First-principles data

Within GGA-PBEsol, TaVWSi6 in Fmm2 is found to have a DOS near E_F (about ±0.2 eV) of 0.304 states/eV per atom, a Voigt–Reuss–Hill shear modulus of 163.0 GPa, a Young's modulus E in the Hill approximation of 385.4 GPa, a Poisson's ratio (Voigt–Reuss–Hill average) of 0.182, a polycrystalline longitudinal sound velocity of 7.238 km s⁻¹ and an aggregate shear-wave velocity V_S of 4.513 km s⁻¹.

Fe2CoPtNi2 in P4mm (-1.6% biaxial strain in the (110) plane) was studied in PBEsol+SOC, where its DOS near E_F (about ±0.2 eV) equals 1.048 states/eV per atom, its largest on-site spin moment equals 2.702 μB and its maximum absolute m_orb over all atomic sites equals 0.074 μB.

Within GGA-PBEsol, TiIn4N5 in I-4m2 is found to have a DOS near E_F (about ±0.2 eV) of 0.259 states/eV per atom, a Voigt–Reuss–Hill shear modulus of 50.29 GPa, a Young's modulus E in the Hill approximation of 135.1 GPa, a second-order elastic constant C11 of 230.7 GPa, a second-order elastic constant C12 of 81.26 GPa and a second-order elastic constant C13 of 119.7 GPa.

Pd4Au in Immm ((010) biaxial strain, ε = +0.5%) was studied in r²SCAN, where its DOS near E_F (about ±0.2 eV) equals 1.722 states/eV per atom, its strain-induced change in total energy equals 0.210 meV/atom and its mean in-plane stress σ_∥ (positive = tensile) equals 0.346 GPa.